(101) surface of α-cristobalite SiO₂ with 4.9 Q³ silanols/nm², band of the bend of NH bonded to Mo and N (the lower in wavenumber of 2 such; one mode per cell) at the reacting site after the step O-MoCl4* + N2H4 → O-MoCl3(NHNH2)* + HCl (earlier: MoCl5 binds at O-H and loses Cl as HCl), 1.6 nm² cell | rev-vdW-DF2 (remark: such values missed their lab check in r2SCAN+rVV10; the product may have lower forms) | harmonic frequency: 722 cm⁻¹